DFT results

We ran LDA on r2SCAN+rVV10 geometries on a shorted metal-ferroelectric-metal structure of Pca2_1 ZrO$_2$(001) with Ti-terminated TiN(111) as top and bottom electrodes (8 cation planes thick, rock-salt TiN strained to fit the film, abrupt single-domain model, polarization counted from cubic fluorite, with 1 O removed for each outermost cation at its top interface, polarized away from the top interface) (remark: the same calculation in HSE06 missed its lab check; a band edge is near the Fermi level in r2SCAN+rVV10, so carriers may spill into the film; electrons in the film probably pin an interface's barrier) and found that its electron barrier height for polarization directed away from the interface is 0.90 eV, its conduction-band offset from the electrode Fermi level (P toward the interface) is 0.26 eV, its depth of the valence-band maximum below the electrode Fermi level (P away from the interface) is 2.93 eV and its hole Schottky barrier height with polarization pointing toward the interface is 3.57 eV. We ran PBEsol on r2SCAN+rVV10 geometries on a short-circuited Ru(0001)/HfO$_2$(111)/Ru(0001) capacitor with a polar Pca2_1 film (6 cation planes thick, hcp Ru strained to fit the film, abrupt single-domain model, polarization counted from cubic fluorite, with 1/2 N added for each outermost cation at its top interface, polarized toward the top interface) (remark: the same calculation in HSE06 missed its lab check) and found that its electron barrier height for polarization directed away from the interface is 1.88 eV, its conduction-band offset from the electrode Fermi level (P toward the interface) is 2.20 eV, its depth of the valence-band maximum below the electrode Fermi level (P away from the interface) is 2.52 eV and its hole Schottky barrier height with polarization pointing toward the interface is 2.20 eV. We ran PBEsol with a finer k-mesh on r2SCAN+rVV10 geometries on a shorted metal-ferroelectric-metal structure of Pca2_1 ZrO$_2$(001) with B-terminated TiB$_2$(0001) as top and bottom electrodes (8 cation monolayers, single-domain state, abrupt contacts to AlB$_2$-type TiB$_2$ strained onto the film, P defined relative to centrosymmetric cubic fluorite) (remark: the same calculation in HSE06 missed its lab check) and found that its electron barrier height for polarization directed away from the interface is 1.34 eV, its conduction-band offset from the electrode Fermi level (P toward the interface) is 1.97 eV, its depth of the valence-band maximum below the electrode Fermi level (P away from the interface) is 2.55 eV and its hole Schottky barrier height with polarization pointing toward the interface is 1.92 eV. We ran r2SCAN+rVV10 on a shorted capacitor of wurtzite Al0.67Sc0.33N (0001) between Pt(111) electrodes (8 cation planes thick, ordered alloy with zigzag chains of the rarer cation, fcc Pt strained to fit the film, abrupt single-domain model, with W in place of the metal of the electrode's first plane at its top interface, polarized away from the top interface) (remark: the same calculation in HSE06 missed its lab check) and found that its electron barrier height for polarization directed away from the interface is 0.69 eV, its conduction-band offset from the electrode Fermi level (P toward the interface) is 2.28 eV, its depth of the valence-band maximum below the electrode Fermi level (P away from the interface) is 2.73 eV and its hole Schottky barrier height with polarization pointing toward the interface is 1.14 eV. When polar o-phase (Pca21) Hf$_{0.5}$Zr$_{0.5}$O$_2$(001) with TiC(110) top and bottom contacts shorted together (8 cation planes thick, ordered alloy, rock-salt TiC strained to fit the film, single domain, polarization counted from cubic fluorite) is calculated with HSE06 band edges on the r2SCAN+rVV10 line-up (remark: this method missed its lab check; an electrode reconstructed; an interface reacted), the electron barrier height for polarization directed away from the interface is 2.19 eV, the conduction-band offset from the electrode Fermi level (P toward the interface) is 1.66 eV, the depth of the valence-band maximum below the electrode Fermi level (P away from the interface) is 3.58 eV and the hole Schottky barrier height with polarization pointing toward the interface is 4.11 eV. We ran LDA on r2SCAN+rVV10 geometries on a shorted capacitor of monoclinic (P21/c) Hf0.5Zr0.5O2 (001) between RuAl(110) electrodes (8 cation planes thick, ordered alloy, clamped to the polar phase's lattice, twofold axis a along the polar phase's long axis, CsCl-type RuAl strained to fit the film, abrupt single-domain model) (remark: the same calculation in HSE06 missed its lab check) and found that its two-interface average electron barrier Φ$_e$ is 0.99 eV and its hole barrier height averaged over both interfaces is 2.76 eV. When the short-circuited TiN(111)/wz-Al$_{0.67}$Sc$_{0.33}$N(0001)/TiN(111) heterostructure with each electrode terminated by its Ti plane (8 cation planes thick, ordered alloy with zigzag chains of the rarer cation, rock-salt TiN strained to fit the film, abrupt single-domain model, with Sc in place of all the outermost cations at its top interface, polarized away from the top interface) is calculated with HSE06 band edges on the r2SCAN+rVV10 line-up (remark: this method missed its lab check; the electrode is strained by up to 5.6%; carriers spilled into the film in r2SCAN+rVV10, so barriers and fields reflect a pinned band edge, not the interface), the electron barrier height for polarization directed away from the interface is -0.30 eV, the conduction-band offset from the electrode Fermi level (P toward the interface) is 2.21 eV, the depth of the valence-band maximum below the electrode Fermi level (P away from the interface) is 4.76 eV and the hole Schottky barrier height with polarization pointing toward the interface is 2.25 eV. When a slab of Pca2_1 Hf$_{0.5}$Zr$_{0.5}$O$_2$(001) in contact on both sides with the Si face of short-circuited CoSi$_2$(001) electrodes (8 cation planes thick, ordered alloy, fluorite-type CoSi2 strained to fit the film, abrupt single-domain model, polarization counted from cubic fluorite, with 1/2 O removed and 1/2 F added for each outermost cation at its top interface, polarized toward the top interface) is calculated with LDA on r2SCAN+rVV10 geometries (remark: the same calculation in HSE06 missed its lab check; the electrode is strained by up to 5.1%), the electron barrier height for polarization directed away from the interface is 1.28 eV, the conduction-band offset from the electrode Fermi level (P toward the interface) is 1.52 eV, the depth of the valence-band maximum below the electrode Fermi level (P away from the interface) is 2.70 eV and the hole Schottky barrier height with polarization pointing toward the interface is 2.45 eV. When a short-circuited W(110)/Hf$_{0.5}$Zr$_{0.5}$O$_2$(001)/W(110) capacitor with a polar Pca2_1 film (8 cation planes thick, ordered alloy, bcc W strained to fit the film, abrupt single-domain model, polarization counted from cubic fluorite, with 1/2 O removed and 1/2 F added for each outermost cation at its top interface, polarized toward the top interface) is calculated with PBEsol on r2SCAN+rVV10 geometries (remark: the same calculation in HSE06 missed its lab check), the conduction-band offset from the electrode Fermi level (P toward the interface) is 1.62 eV. We ran PBEsol with a finer k-mesh on r2SCAN+rVV10 geometries on a shorted capacitor of tetragonal (P4mm) BaTiO3 (001) between Fe(001) electrodes (16 cation planes thick, ending in TiO2 below and BaO above, bcc Fe strained to fit the film, abrupt single-domain model, polarized away from the top interface, reached by spontaneous reversal from the opposite polarity) (remark: the same calculation in HSE06 missed its lab check; carriers spilled into the film in r2SCAN+rVV10, so barriers and fields reflect a pinned band edge, not the interface) and found that its electron barrier height for polarization directed away from the interface is -0.05 eV, its conduction-band offset from the electrode Fermi level (P toward the interface) is -0.12 eV, its depth of the valence-band maximum below the electrode Fermi level (P away from the interface) is 1.88 eV and its hole Schottky barrier height with polarization pointing toward the interface is 1.94 eV. When an Ir(001) top electrode / P4mm BaTiO$_3$(001) / SrO-terminated SrRuO$_3$(001) bottom electrode stack under short-circuit conditions (film of 17 cation planes, TiO$_2$-terminated on both sides, cubic SrRuO$_3$ perovskite and fcc iridium adopting the film's in-plane lattice, abrupt single-domain model, polarized away from the top interface by spontaneous reversal from the opposite polarity) is calculated with TASK on r2SCAN+rVV10 geometries (remark: the same calculation in HSE06 missed its lab check; sensitive to spin; a band edge is near the Fermi level in r2SCAN+rVV10, so carriers may spill into the film), the electron barrier height for polarization directed away from the interface is 0.58 eV, the conduction-band offset from the electrode Fermi level (P toward the interface) is 0.30 eV, the depth of the valence-band maximum below the electrode Fermi level (P away from the interface) is 2.04 eV and the hole Schottky barrier height with polarization pointing toward the interface is 2.32 eV. When a shorted MIM capacitor with a wurtzite Al$_{0.67}$Sc$_{0.33}$N(0001) dielectric and Mo(110) electrodes (8 cation planes thick, ordered alloy with zigzag chains of the rarer cation, bcc Mo strained to fit the film, abrupt single-domain model, with 1/3 N removed and 1/3 O added for each outermost cation at its top interface, polarized away from the top interface) is calculated with TASK on r2SCAN+rVV10 geometries (remark: the same calculation in HSE06 missed its lab check), the electron barrier height for polarization directed away from the interface is 1.38 eV, the conduction-band offset from the electrode Fermi level (P toward the interface) is 1.78 eV, the depth of the valence-band maximum below the electrode Fermi level (P away from the interface) is 2.63 eV and the hole Schottky barrier height with polarization pointing toward the interface is 2.23 eV. We ran HSE06 band edges on the r2SCAN+rVV10 line-up on a shorted metal-ferroelectric-metal structure of Pca2_1 Hf$_{0.5}$Zr$_{0.5}$O$_2$(001) with N-terminated TiN(111) as top and bottom electrodes (8 cation planes thick, ordered alloy, rock-salt TiN strained to fit the film, abrupt single-domain model, polarization counted from cubic fluorite, with 1 O removed for each outermost cation at its top interface, polarized away from the top interface) (remark: this method missed its lab check) and found that its electron barrier height for polarization directed away from the interface is 2.67 eV, its conduction-band offset from the electrode Fermi level (P toward the interface) is 4.82 eV, its depth of the valence-band maximum below the electrode Fermi level (P away from the interface) is 3.18 eV and its hole Schottky barrier height with polarization pointing toward the interface is 1.04 eV. When a shorted capacitor of polar (Pca21) Hf0.5Zr0.5O2 (001) between Mo(110) electrodes (8 cation planes thick, ordered alloy, bcc Mo strained to fit the film, single domain, polarization counted from cubic fluorite, with In in place of all the outermost cations and 1/2 O removed for each outermost cation at its top interface, polarized away from the top interface) is calculated with PBEsol on r2SCAN+rVV10 geometries (remark: the same calculation in HSE06 missed its lab check; an interface reacted), the electron barrier height for polarization directed away from the interface is 2.94 eV, the conduction-band offset from the electrode Fermi level (P toward the interface) is 1.16 eV, the depth of the valence-band maximum below the electrode Fermi level (P away from the interface) is 0.97 eV and the hole Schottky barrier height with polarization pointing toward the interface is 2.75 eV. When a (001)-oriented ferroelectric KNbO$_3$ film (P4mm) sandwiched between short-circuited ruthenium-terminated RuAl(001) electrodes (16 cation planes, NbO$_2$/KO terminated (bottom/top), CsCl-type RuAl electrodes strained to the film, abrupt monodomain model, P pointing toward the top interface) is calculated with PBEsol on r2SCAN+rVV10 geometries (remark: the same calculation in HSE06 missed its lab check; the electrode is strained by up to 5.8%; sensitive to the k-mesh; carriers spilled into the film in r2SCAN+rVV10, so barriers and fields reflect a pinned band edge, not the interface), the electron barrier height for polarization directed away from the interface is 0.34 eV, the conduction-band offset from the electrode Fermi level (P toward the interface) is -0.31 eV, the depth of the valence-band maximum below the electrode Fermi level (P away from the interface) is 1.21 eV and the hole Schottky barrier height with polarization pointing toward the interface is 1.86 eV. We ran HSE06 band edges on the r2SCAN+rVV10 line-up on a shorted capacitor of wurtzite GaN (0001) between NiO2-ended LaNiO3(001) electrodes (8 cation planes thick, cubic perovskite LaNiO3 strained to fit the film, single domain) (remark: this method missed its lab check; an electrode reconstructed; an interface reacted; sensitive to spin; in GaN, electron barriers came out too high and hole barriers too low) and found that its electron barrier height for polarization directed away from the interface is 1.51 eV, its conduction-band offset from the electrode Fermi level (P toward the interface) is 1.44 eV, its depth of the valence-band maximum below the electrode Fermi level (P away from the interface) is 1.75 eV and its hole Schottky barrier height with polarization pointing toward the interface is 1.82 eV.